Computed values

crystal & space group & case & method & result & expt. \\
\hline
calcium pyroantimonate & P-1 & - & PBEsol & min. optical phonon freq. at Γ (imag. as negative) 61.62 cm^-1; direction-averaged optical dielectric constant 3.654; long-wavelength index of refraction (isotropic average) 1.911 & - \\
Ba2Zn2BiSbF2 & P4mm & - & PBEsol & min. optical phonon freq. at Γ (imag. as negative) 25.33 cm^-1 & - \\
Cd2Sn2As2BiSb & C2 & at 2 GPa & r2SCAN & min. optical phonon freq. at Γ (imag. as negative) 28.48 cm^-1 & - \\
Zr2SSe2Te & P3m1 & - & HSE06+D3(BJ) & min. optical phonon freq. at Γ (imag. as negative) 34.05 cm^-1 & - \\
half-Heusler MgPtSb & - & +0.5% biaxial strain in the (110) plane & PBEsol & min. optical phonon freq. at Γ (imag. as negative) 134.3 cm^-1 & - \\
kesterite CZTSe & I-4 & at 3 GPa & PBEsol & min. optical phonon freq. at Γ (imag. as negative) 52.55 cm^-1; Tr(κ_L)/3 at 300 K 7.147 W/mK; κ_L (⊥ c, 300 K) 7.132 W/mK; lattice thermal conductivity κ_L along c at 300 K 7.177 W/mK; average lattice thermal conductivity of the isotopically pure crystal at 300 K 7.289 W/mK & Cu2ZnSnSe4 (I-4) at ambient pressure: thermal conductivity = 3.2 W/(m K) \\
Zn3STe2 & P63mc & - & PBEsol & min. optical phonon freq. at Γ (imag. as negative) 26.91 cm^-1; Tr(κ_L)/3 at 300 K 6.761 W/mK; κ_L (⊥ c, 300 K) 7.241 W/mK; lattice thermal conductivity κ_L along c at 300 K 5.802 W/mK; average lattice thermal conductivity of the isotopically pure crystal at 300 K 6.966 W/mK & - \\
Mg4PdGa & I422 & - & PBEsol & min. optical phonon freq. at Γ (imag. as negative) 117.0 cm^-1 & - \\
RbKAgTiOF5 & Imm2 & - & PBEsol & min. optical phonon freq. at Γ (imag. as negative) -63.47 cm^-1; direction-averaged optical dielectric constant 2.867; long-wavelength index of refraction (isotropic average) 1.693 & - \\
beta1-Cu3Al & Fm-3m & +1.5% uniaxial strain along [111], other dimensions held & PET-OMat-S (machine-learned potential) & min. optical phonon freq. at Γ (imag. as negative) 142.7 cm^-1 & - \\
Hf6CNO & P312 & -4.5% uniaxial strain along [1-100] & r2SCAN & min. optical phonon freq. at Γ (imag. as negative) 89.75 cm^-1 & - \\
KGeSb & R3m & - & PET-OMat-S (machine-learned potential) & min. optical phonon freq. at Γ (imag. as negative) 78.85 cm^-1 & - \\